## bixbyite indium sesquioxide, oxygen-molybdenum pair (O$_\text{i}$–Mo$_\text{In}$), in its lowest form at each charge
r²SCAN results
remark: not checked against measurements
(+3/+1) thermodynamic transition level above the valence band edge: 0.32 eV
rate of change with pressure of E$_T$ − E$_V$ for the (+3/+1) level: -16 meV/GPa
d[E$_C$ − ε(+3/+1)]/dP: 50 meV/GPa

## PbZrO3 in Pbam, Au on Pb's site, on the 4h site with 8 O neighbours at a mean 2.73 Å
HSE06 results
remark: spin-orbit coupling matters here, and is left out; less sure for a partly filled d or f shell; the host's gap is unsure
(+3/+1) thermodynamic transition level above the valence band edge: 0.35 eV
(+3/+1) thermodynamic transition level below the conduction band edge: 3.58 eV
(+1/-1) thermodynamic transition level above the valence band edge: 1.41 eV
(+1/-1) thermodynamic transition level below the conduction band edge: 2.52 eV
(-1/-3) thermodynamic transition level above the valence band edge: 2.68 eV
(-1/-3) thermodynamic transition level below the conduction band edge: 1.25 eV

## beta-gallia, strontium incorporated on the gallium sublattice, on the Ga site with 6 O neighbours at a mean 2.00 Å, net spin 1 μB at charge 0 and 0 μB at charge -1
HISS results
remark: the same atoms are lower as another defect; this method missed its lab check
(0/-1) thermodynamic transition level above the valence band edge: 1.45 eV
(0/-1) thermodynamic transition level below the conduction band edge: 3.94 eV

## zinc-blende GaP in F-43m, Zr on Ga's site, net spin 1 μB at charge 0 and 2 μB at charge -1
r²SCAN results
remark: this method missed its lab check
(0/-1) thermodynamic transition level above the valence band edge: 1.62 eV
(0/-1) thermodynamic transition level below the conduction band edge: 0.23 eV

## ordered Mg$_{0.125}$Zn$_{0.875}$Se in F-43m, germanium incorporated on the magnesium sublattice, an ordered alloy
DD-RSH-CAM results
(+2/+1) thermodynamic transition level above the valence band edge: 1.68 eV
(+2/+1) thermodynamic transition level below the conduction band edge: 1.52 eV
(+1/0) thermodynamic transition level above the valence band edge: 1.92 eV
(+1/0) thermodynamic transition level below the conduction band edge: 1.28 eV

## ordered AlSb$_{0.75}$As$_{0.25}$ in P-43m, palladium interstitial, an ordered alloy
DD-RSH-CAM results
remark: a lower state may be missing; spin-orbit coupling matters here, and is left out; less sure for a partly filled d or f shell; this method missed its lab check
(+1/0) thermodynamic transition level above the valence band edge: 0.19 eV
(+1/0) thermodynamic transition level below the conduction band edge: 1.28 eV

## elemental silicon, fluorine-platinum pair (F$_\text{i}$–Pt$_\text{Si}$), net spin 0 μB at charge +1 and 1 μB at charge 0, in a metastable form at charge 0
HISS results
remark: it has rearranged away from the named sites; this method missed its lab check
(+1/0) thermodynamic transition level above the valence band edge: 1.04 eV
(+1/0) thermodynamic transition level below the conduction band edge: 0.38 eV

## ordered In$_{0.25}$Al$_{0.75}$P in P-43m, ruthenium interstitial, an ordered alloy
r²SCAN with HSE06 band edges results
remark: a lower state may be missing; less sure for a partly filled d or f shell; a charge may not be stable; the host's gap may be too narrow
(0/-1) thermodynamic transition level above the valence band edge: 2.03 eV
(0/-1) thermodynamic transition level below the conduction band edge: 0.37 eV
(-1/-2) thermodynamic transition level above the valence band edge: 2.04 eV
(-1/-2) thermodynamic transition level below the conduction band edge: 0.36 eV